Computed values

amorphous HfF4, ligand transfer F* + HCl → Cl* + HF, which hands Cl to a top Hf atom (originally bonded to 6 F), 1.39 nm² cell / r2SCAN+rVV10 (remark: one site of one small amorphous model) / interatomic Cl-Hf distance in the activated complex (bond made by the reaction) 2.63 Å / interatomic H-F distance in the activated complex (bond made by the reaction) 1.34 Å / interatomic H-Cl distance in the activated complex (bond cleaved by the reaction) 1.42 Å / interatomic F-Hf distance in the activated complex (bond cleaved by the reaction) 2.02 Å / ν_imag of the transition state (lower bound) 314 cm^-1